Q: What does HSE06 with spin–orbit coupling give for electrons in Ga2GeO5 (Cmcm)?
A: The Seebeck coefficient S at T = 600 K and doping concentration 1e+18 cm⁻³ is -423 μV K⁻¹, the Seebeck coefficient S at T = 600 K and doping concentration 1e+19 cm⁻³ is -231 μV K⁻¹ and the Seebeck coefficient S at T = 600 K and doping concentration 1e+20 cm⁻³ is -79 μV K⁻¹.

Q: What does HSE give for K2PbNiN6O12 (#202)?
A: The high-frequency dielectric constant is 2.83, the optical index n is 1.68, the linear birefringence is 0.000, the electronic zero-frequency reflectivity R(0) is 0.065 and the electronic contribution to the polarizability is 26.6 Å³ per formula unit.

Q: What does HSE06 with spin–orbit coupling give for free carriers (electrons) in BaAsF (#63)?
A: The highest power factor normalised by the relaxation time at room temperature is 1.1 ×10¹⁰ W/(m K² s) and the highest power factor normalised by the relaxation time at 600 K is 7.5e-07 ×10¹⁰ W/(m K² s).

Task: estimate the r²SCAN result for BiYO4 (#15).
Answer: average phonon frequency of the Y atoms 183 cm-1, average phonon frequency of the Bi atoms 146 cm-1 and average phonon frequency of the O atoms 407 cm-1